Q: What does r2SCAN+rVV10 give for anatase-type TiO2 with Ti-site co-doping by 2 In and 2 Ta per 8 formula units (lowest in energy of the arrangements tried, relaxed to σ_ij = 0, P-1 space group, indexed on the ideal anatase cell with a ≤ b) (remark: this method missed its lab check)?
A: The soft-mode frequency along a is 131 cm-1, the soft-mode frequency along b is 48 cm-1, the soft-mode frequency along c is 271 cm-1, the soft-mode share of the ionic permittivity along a is 0.36, the soft-mode share of the ionic permittivity along b is 0.24 and the soft-mode share of the ionic permittivity along c is 0.11.

Q: What does GGA-PBEsol give for Be-doped rock-salt MgO (4 Be replacing Mg in 16 formula units) (one quasi-random cell, (001) film clamped to the lattice of VN, space group P1, pseudocubic axes a ≤ b) (remark: the same calculation in r2SCAN+rVV10 missed its lab check; r2SCAN+rVV10 missed a lab check of how strain shifts anatase's soft mode)?
A: The soft-mode frequency along a is 395 cm-1, the soft-mode frequency along b is 165 cm-1, the soft-mode frequency along c is 241 cm-1, the soft-mode share of the ionic permittivity along a is 0.12, the soft-mode share of the ionic permittivity along b is 0.10 and the soft-mode share of the ionic permittivity along c is 0.16.

Task: estimate the GGA-PBEsol result for Be-doped rutile TiO2 with 1 Be replacing Ti and 2 interstitial H per 8 formula units (lowest-energy configuration in the search, zero-stress geometry, symmetry P1, a ≤ b along the parent rutile axes) (remark: the same calculation in r2SCAN+rVV10 missed its lab check; the rutile cell is partly reconstructed; the cell is polar, so this may be a frozen ferroelectric's response; undoped rutile TiO2 comes out much too soft).
Answer: soft-mode frequency along a 151 cm-1, soft-mode frequency along b 86 cm-1, soft-mode frequency along c 165 cm-1, soft-mode share of the ionic permittivity along a 0.11, soft-mode share of the ionic permittivity along b 0.24 and soft-mode share of the ionic permittivity along c 0.20

Q: What does r2SCAN+rVV10 give for LaAlO3 perovskite ((001) film at +2% biaxial strain, space group Imma, pseudocubic axes a ≤ b) (remark: this method missed its lab check; r2SCAN+rVV10 missed a lab check of how strain shifts anatase's soft mode)?
A: The soft-mode frequency along a is 153 cm-1, the soft-mode frequency along b is 153 cm-1, the soft-mode frequency along c is 174 cm-1, the soft-mode share of the ionic permittivity along a is 0.47, the soft-mode share of the ionic permittivity along b is 0.46 and the soft-mode share of the ionic permittivity along c is 0.80.

Task: estimate the r2SCAN+rVV10 result for BaSnO3 perovskite ((001) film, -2% epitaxial strain, I4/mcm structure, pseudocubic cell with a ≤ b) (remark: this method missed its lab check; r2SCAN+rVV10 missed a lab check of how strain shifts anatase's soft mode).
Answer: soft-mode frequency along a 144 cm-1, soft-mode frequency along b 144 cm-1, soft-mode frequency along c 145 cm-1, soft-mode share of the ionic permittivity along a 0.27, soft-mode share of the ionic permittivity along b 0.27 and soft-mode share of the ionic permittivity along c 0.23

Task: estimate the GGA-PBEsol result for a (110) superlattice of rutile TiO2 and GeO2 (1 and 3 cation planes in turn, stress-free, space group Pmm2, the ideal rutile cell's axes a ≤ b) (remark: the same calculation in r2SCAN+rVV10 missed its lab check; functionals disagree on whether it's polar; the cell is polar, so this may be a frozen ferroelectric's response; undoped rutile TiO2 comes out much too soft).
Answer: soft-mode frequency along a 260 cm-1, soft-mode frequency along b 260 cm-1, soft-mode frequency along c 86 cm-1, soft-mode share of the ionic permittivity along a 0.31, soft-mode share of the ionic permittivity along b 0.31 and soft-mode share of the ionic permittivity along c 0.53

Task: estimate the GGA-PBEsol result for a (100) superlattice of rutile TiO2 and SiO2 (5 and 1 cation planes in turn, stress-free, space group P2/m, the ideal rutile cell's axes) (remark: the same calculation in r2SCAN+rVV10 missed its lab check; undoped rutile TiO2 comes out much too soft).
Answer: soft-mode frequency along a 148 cm-1, soft-mode frequency along b 148 cm-1, soft-mode frequency along c 83 cm-1, soft-mode share of the ionic permittivity along a 0.30, soft-mode share of the ionic permittivity along b 0.22 and soft-mode share of the ionic permittivity along c 0.19

Task: estimate the r2SCAN+rVV10 result for SrTiO3 (perovskite, 8 f.u. cell, 1 Sn in place of Ti) (stress-free, space group R3, pseudocubic axes a ≤ b ≤ c) (remark: this method missed its lab check; the cell is polar, so this may be a frozen ferroelectric's response; omits the quantum motion that keeps real SrTiO3 non-polar).
Answer: soft-mode frequency along a 50 cm-1, soft-mode frequency along b 50 cm-1, soft-mode frequency along c 50 cm-1, soft-mode share of the ionic permittivity along a 0.10, soft-mode share of the ionic permittivity along b 0.10 and soft-mode share of the ionic permittivity along c 0.10

Task: estimate the GGA-PBEsol result for oxygen-deficient Y-doped rutile TiO2 (2 Ti-site Y and 1 O vacancy in 8 f.u.) (stress-free orthorhombic cell (Imm2), most stable ordering examined, axes of the rutile prototype with a ≤ b) (remark: the same calculation in r2SCAN+rVV10 missed its lab check; undoped rutile TiO2 comes out much too soft).
Answer: soft-mode frequency along a 244 cm-1, soft-mode frequency along b 244 cm-1, soft-mode frequency along c 120 cm-1, soft-mode share of the ionic permittivity along a 0.32, soft-mode share of the ionic permittivity along b 0.32 and soft-mode share of the ionic permittivity along c 0.27

Q: What does GGA-PBEsol give for perovskite SrTiO3 ((111) film clamped to the lattice of SrVO3, space group P-1, pseudocubic axes a ≤ b ≤ c) (remark: the same calculation in r2SCAN+rVV10 missed its lab check; r2SCAN+rVV10 missed a lab check of how strain shifts anatase's soft mode; omits the quantum motion that keeps real SrTiO3 non-polar)?
A: The soft-mode frequency along a is 56 cm-1, the soft-mode frequency along b is 56 cm-1, the soft-mode frequency along c is 56 cm-1, the soft-mode share of the ionic permittivity along a is 0.76, the soft-mode share of the ionic permittivity along b is 0.63 and the soft-mode share of the ionic permittivity along c is 0.23.

Q: What does DFT-LDA give for TiO2:Si (rutile, 1 Si_Ti in 8 f.u.) ((001) thin film at an equibiaxial strain of -2%, C2/m phase, axes of the rutile prototype with a ≤ b) (remark: the same calculation in r2SCAN+rVV10 missed its lab check; r2SCAN+rVV10 missed a lab check of how strain shifts anatase's soft mode; undoped rutile TiO2 comes out much too soft)?
A: The soft-mode frequency along a is 125 cm-1, the soft-mode frequency along b is 125 cm-1, the soft-mode frequency along c is 125 cm-1, the soft-mode share of the ionic permittivity along a is 0.11, the soft-mode share of the ionic permittivity along b is 0.11 and the soft-mode share of the ionic permittivity along c is 0.17.

Q: What does r2SCAN+rVV10 give for RP Ba4Zr3O10 (I4/mmm symmetry, relaxed to zero stress, a ≤ b along the ideal RP parent axes) (remark: this method missed its lab check)?
A: The soft-mode frequency along a is 111 cm-1, the soft-mode frequency along b is 111 cm-1, the soft-mode frequency along c is 134 cm-1, the soft-mode share of the ionic permittivity along a is 0.29, the soft-mode share of the ionic permittivity along b is 0.29 and the soft-mode share of the ionic permittivity along c is 0.43.

Q: What does r2SCAN+rVV10 give for a superlattice of alternating rutile TiO2 and GeO2 layers in the (100) orientation (bilayer period of 7 + 1 cation planes, zero-stress P2/m phase, directions indexed as in ideal rutile) (remark: this method missed its lab check; undoped rutile TiO2 comes out much too soft)?
A: The soft-mode frequency along a is 187 cm-1, the soft-mode frequency along b is 140 cm-1, the soft-mode frequency along c is 86 cm-1, the soft-mode share of the ionic permittivity along a is 0.73, the soft-mode share of the ionic permittivity along b is 0.16 and the soft-mode share of the ionic permittivity along c is 0.10.

Q: What does GGA-PBEsol give for Be-doped rock-salt MgO (2 Be replacing Mg in 16 formula units) (-2% biaxially strained (001) film modeled by one SQS, P1 space group, pseudocubic axes chosen so that a ≤ b) (remark: the same calculation in r2SCAN+rVV10 missed its lab check; r2SCAN+rVV10 missed a lab check of how strain shifts anatase's soft mode)?
A: The soft-mode frequency along a is 405 cm-1, the soft-mode frequency along b is 386 cm-1, the soft-mode frequency along c is 366 cm-1, the soft-mode share of the ionic permittivity along a is 0.11, the soft-mode share of the ionic permittivity along b is 0.19 and the soft-mode share of the ionic permittivity along c is 0.10.

Task: estimate the r2SCAN+rVV10 result for anatase TiO2 with 1 Be for Ti and 1 W for Ti in 8 formula units (lowest arrangement found, stress-free, space group P1, the ideal anatase cell's axes a ≤ b) (remark: this method missed its lab check; the cell is polar, so this may be a frozen ferroelectric's response).
Answer: soft-mode frequency along a 223 cm-1, soft-mode frequency along b 231 cm-1, soft-mode frequency along c 345 cm-1, soft-mode share of the ionic permittivity along a 0.15, soft-mode share of the ionic permittivity along b 0.14 and soft-mode share of the ionic permittivity along c 0.28

Q: What does DFT-LDA give for rutile TiO2 codoped with 1 Al_Ti and 1 Sb_Ti per 16 f.u. (lowest arrangement found, stress-free, space group Fmm2, the ideal rutile cell's axes a ≤ b) (remark: the same calculation in r2SCAN+rVV10 missed its lab check; the cell is polar, so this may be a frozen ferroelectric's response; undoped rutile TiO2 comes out much too soft)?
A: The soft-mode frequency along a is 71 cm-1, the soft-mode frequency along b is 71 cm-1, the soft-mode frequency along c is 86 cm-1, the soft-mode share of the ionic permittivity along a is 0.17, the soft-mode share of the ionic permittivity along b is 0.17 and the soft-mode share of the ionic permittivity along c is 0.19.

Task: estimate the DFT-LDA result for Y-doped, O-deficient anatase TiO2 (2 Y_Ti + 1 V_O in 12 f.u.) (most stable configuration found, fully relaxed cell, P1 symmetry, ideal anatase axes with a ≤ b) (remark: the same calculation in r2SCAN+rVV10 missed its lab check; the cell is polar, so this may be a frozen ferroelectric's response).
Answer: soft-mode frequency along a 272 cm-1, soft-mode frequency along b 90 cm-1, soft-mode frequency along c 373 cm-1, soft-mode share of the ionic permittivity along a 0.12, soft-mode share of the ionic permittivity along b 0.22 and soft-mode share of the ionic permittivity along c 0.10

Task: estimate the r2SCAN+rVV10 result for SrTiO3 perovskite ((110) film clamped to the lattice of SrNbO3, space group Cc, pseudocubic axes a ≤ b) (remark: this method missed its lab check; the cell is polar, so this may be a frozen ferroelectric's response; r2SCAN+rVV10 missed a lab check of how strain shifts anatase's soft mode; omits the quantum motion that keeps real SrTiO3 non-polar).
Answer: soft-mode frequency along a 114 cm-1, soft-mode frequency along b 114 cm-1, soft-mode frequency along c 66 cm-1, soft-mode share of the ionic permittivity along a 0.24, soft-mode share of the ionic permittivity along b 0.24 and soft-mode share of the ionic permittivity along c 0.27

Task: estimate the r2SCAN+rVV10 result for TiO2:Ge (rutile, 3 Ge_Ti in 8 f.u.) (one quasi-random cell, stress-free, space group C2/m, the ideal rutile cell's axes a ≤ b) (remark: this method missed its lab check; undoped rutile TiO2 comes out much too soft).
Answer: soft-mode frequency along a 96 cm-1, soft-mode frequency along b 96 cm-1, soft-mode frequency along c 223 cm-1, soft-mode share of the ionic permittivity along a 0.10, soft-mode share of the ionic permittivity along b 0.10 and soft-mode share of the ionic permittivity along c 0.17

Q: What does GGA-PBEsol give for anatase TiO2 ((112) film at +1% biaxial strain, space group C2/c, the ideal anatase cell's axes a ≤ b) (remark: the same calculation in r2SCAN+rVV10 missed its lab check; r2SCAN+rVV10 missed a lab check of how strain shifts anatase's soft mode)?
A: The soft-mode frequency along a is 219 cm-1, the soft-mode frequency along b is 219 cm-1, the soft-mode frequency along c is 321 cm-1, the soft-mode share of the ionic permittivity along a is 0.44, the soft-mode share of the ionic permittivity along b is 0.44 and the soft-mode share of the ionic permittivity along c is 0.99.

Task: estimate the r2SCAN+rVV10 result for rutile TiO2 with 1 Al for Ti and 1 F for O in 8 formula units (lowest arrangement found, (110) film at 0% biaxial strain, space group Cm, the ideal rutile cell's axes a ≤ b) (remark: this method missed its lab check; the cell is polar, so this may be a frozen ferroelectric's response; r2SCAN+rVV10 missed a lab check of how strain shifts anatase's soft mode; undoped rutile TiO2 comes out much too soft).
Answer: soft-mode frequency along a 99 cm-1, soft-mode frequency along b 99 cm-1, soft-mode frequency along c 119 cm-1, soft-mode share of the ionic permittivity along a 0.14, soft-mode share of the ionic permittivity along b 0.14 and soft-mode share of the ionic permittivity along c 0.64

Q: What does DFT-LDA give for RP Ba2SnO4 (I4/mmm symmetry, relaxed to zero stress, a ≤ b along the ideal RP parent axes) (remark: the same calculation in r2SCAN+rVV10 missed its lab check)?
A: The soft-mode frequency along a is 120 cm-1, the soft-mode frequency along b is 120 cm-1, the soft-mode frequency along c is 164 cm-1, the soft-mode share of the ionic permittivity along a is 0.52, the soft-mode share of the ionic permittivity along b is 0.52 and the soft-mode share of the ionic permittivity along c is 0.53.

Q: What does DFT-LDA give for perovskite KNbO3 ((001) film at -2% biaxial strain, space group P4mm, pseudocubic axes a ≤ b) (remark: the same calculation in r2SCAN+rVV10 missed its lab check; the cell is polar, so this may be a frozen ferroelectric's response; r2SCAN+rVV10 missed a lab check of how strain shifts anatase's soft mode)?
A: The soft-mode frequency along a is 117 cm-1, the soft-mode frequency along b is 117 cm-1, the soft-mode frequency along c is 187 cm-1, the soft-mode share of the ionic permittivity along a is 0.93, the soft-mode share of the ionic permittivity along b is 0.93 and the soft-mode share of the ionic permittivity along c is 0.11.

Task: estimate the r2SCAN+rVV10 result for Ti-site co-substituted BaTiO3 perovskite (1 Y + 1 Nb, 8-f.u. cell) (stress-free monoclinic Cm phase, most stable ordering found, pseudocubic frame with a ≤ b ≤ c) (remark: this method missed its lab check; the cell is polar, so this may be a frozen ferroelectric's response).
Answer: soft-mode frequency along a 148 cm-1, soft-mode frequency along b 148 cm-1, soft-mode frequency along c 162 cm-1, soft-mode share of the ionic permittivity along a 0.09, soft-mode share of the ionic permittivity along b 0.09 and soft-mode share of the ionic permittivity along c 0.28